First-principles data

We ran r²SCAN+U on Zn3Ni4Sb2O12 in C2/c and found that its electron effective mass along [10−1] is 0.31 mₑ, its me* along b is 0.31 mₑ and its effective electron mass at 26° to the [101] direction is 0.33 mₑ.

We ran r²SCAN+rVV10 on MoSeS in P-3m1 and found that its electron effective mass in the ab plane is 0.68 mₑ and its electron mass parallel to the c-axis is 0.66 mₑ.

When Sn4Au4Ti3 in No. 121 is calculated with DFT (r2SCAN), the electron effective mass in the ab plane is 1.4 mₑ and the electron mass parallel to the c-axis is 0.69 mₑ.

When Ho4Na5Si4O16F in No. 82 is calculated with DFT (r2SCAN), the electron effective mass in the ab plane is 0.50 mₑ and the electron mass parallel to the c-axis is 0.53 mₑ.

When FeTi2P3O12 in No. 167 is calculated with r²SCAN+U, the electron effective mass in the ab plane is 45 mₑ and the electron mass parallel to the c-axis is 12 mₑ.

We ran r²SCAN+rVV10 on Fr2LiH3 in Cmcm and found that its electron mass parallel to the c-axis is 0.60 mₑ, its me* along b is 0.67 mₑ and its electron m* (∥ a) is 0.72 mₑ.

When InTl4SbCl12 in No. 123 is calculated with r²SCAN+rVV10, the electron effective mass in the ab plane is 0.74 mₑ and the electron mass parallel to the c-axis is 0.90 mₑ.

We ran DFT (r2SCAN) on Ba3B4H12O3 in No. 36 and found that its electron mass parallel to the c-axis is 0.68 mₑ, its electron m* (∥ a) is 0.78 mₑ and its me* along b is 1.0 mₑ.

We ran r²SCAN+rVV10 on PuCuKTe3 in No. 63 and found that its electron m* (∥ a) is 3.5 mₑ and its electron mass parallel to the c-axis is 6.4 mₑ.

When CrAgRb2Cl6 in No. 164 is calculated with r²SCAN+U+rVV10, the electron effective mass in the ab plane is 2.4 mₑ.

We ran r²SCAN+rVV10 on C15H14ClN5O4 in C2/c and found that its effective electron mass at 9° to the [10−1] direction is 3.0 mₑ and its effective electron mass at 10° to the [101] direction is 6.6 mₑ.

We ran r²SCAN+rVV10 on Sn2Cs2O3 in No. 62 and found that its me* along b is 1.0 mₑ, its electron m* (∥ a) is 3.1 mₑ and its electron mass parallel to the c-axis is 3.2 mₑ.

We ran r²SCAN+rVV10 on K2CdTe2 in Ibam and found that its me* along b is 0.51 mₑ, its electron m* (∥ a) is 0.70 mₑ and its electron mass parallel to the c-axis is 1.0 mₑ.

When ordered Ca3Sb1.5P0.5 in No. 14 is calculated with r²SCAN+rVV10, the me* along b is 0.89 mₑ, the me* (2° from [100]) is 0.97 mₑ and the me* (2° from c*) is 1.1 mₑ.

We ran r²SCAN+U on CaNi2O3(O2) in Pmmn and found that its electron m* (∥ a) is 0.54 mₑ, its electron mass parallel to the c-axis is 4.5 mₑ and its me* along b is 4.9 mₑ.

When TcLiNaO4 in No. 63 is calculated with DFT (r2SCAN), the me* along b is 8.3 mₑ, the electron m* (∥ a) is 12 mₑ and the electron mass parallel to the c-axis is 33 mₑ.

We ran r²SCAN+rVV10 on GdCeH2Cl4 in No. 187 and found that its electron effective mass in the ab plane is 36 mₑ.

We ran r²SCAN+rVV10 on C26H34N2O4 in No. 1 and found that its effective electron mass at 2° to the [011] direction is 7.1 mₑ and its effective electron mass at 10° to the a* axis is 40 mₑ.

We ran DFT (r2SCAN) on KIO4 (potassium periodate) in No. 88 and found that its electron effective mass in the ab plane is 0.79 mₑ and its electron mass parallel to the c-axis is 0.74 mₑ.

When MnHgTeO6 in No. 149 is calculated with r²SCAN+U, the electron effective mass in the ab plane is 0.33 mₑ and the electron mass parallel to the c-axis is 0.44 mₑ.

We ran r²SCAN+rVV10 on C5H7CdCl2N3O3 in No. 2 and found that its electron effective mass along [110] is 3.4 mₑ and its me* (17° from c*) is 37 mₑ.

We ran r²SCAN+U on Li5Mn2CrO8 in C2/m and found that its me* along b is 2.2 mₑ, its me* at 2° from c is 3.8 mₑ and its effective electron mass at 2° to the a* axis is 20 mₑ.

When W2CrO6 in No. 143 is calculated with r²SCAN+U, the electron effective mass in the ab plane is 6.3 mₑ and the electron mass parallel to the c-axis is 2.3 mₑ.

We ran r²SCAN+rVV10 on Tl2ZrSeS2 in P21/m and found that its me* along b is 0.49 mₑ, its effective electron mass at 10° to the [10−1] direction is 1.4 mₑ and its effective electron mass at 24° to the a* axis is 21 mₑ.

When In2BaSb4 in No. 62 is calculated with r²SCAN+rVV10, the me* along b is 0.096 mₑ, the electron mass parallel to the c-axis is 0.53 mₑ and the electron m* (∥ a) is 0.83 mₑ.

We ran r²SCAN+rVV10 on C12H12O4 in No. 12 and found that its me* along b is 3.5 mₑ, its electron effective mass along [101] is 4.8 mₑ and its me* at 21° from c is 9.2 mₑ.

When LaRhO3 (lanthanum rhodate) in No. 63 is calculated with DFT (r2SCAN), the electron m* (∥ a) is 0.89 mₑ, the me* along b is 2.4 mₑ and the electron mass parallel to the c-axis is 6.4 mₑ.

When Mn2(CO3)3 (manganese(III) carbonate) in No. 1 is calculated with r²SCAN+U, the effective electron mass at 11° to the [1−11] direction is 2.1 mₑ, the effective electron mass at 22° to the b* axis is 2.7 mₑ and the effective electron mass at 15° to the [10−1] direction is 3.4 mₑ.

When La2WO6 in C2/c is calculated with DFT (r2SCAN), the me* at 25° from c is 2.6 mₑ, the effective electron mass at 23° to the [101] direction is 5.8 mₑ and the me* along b is 13 mₑ.

When ZnSeO4 (zinc selenate) in No. 82 is calculated with DFT (r2SCAN), the electron effective mass in the ab plane is 0.60 mₑ and the electron mass parallel to the c-axis is 0.53 mₑ.

When Sm3OSF5 in No. 6 is calculated with DFT (r2SCAN), the me* along b is 0.37 mₑ, the electron m* (∥ a) is 1.1 mₑ and the electron effective mass perpendicular to the ab plane is 1.2 mₑ.

When NbKOBr2Cl2 in No. 5 is calculated with r²SCAN+rVV10, the me* at 3° from c is 0.99 mₑ, the me* along b is 8.4 mₑ and the effective electron mass at 3° to the a* axis is 15 mₑ.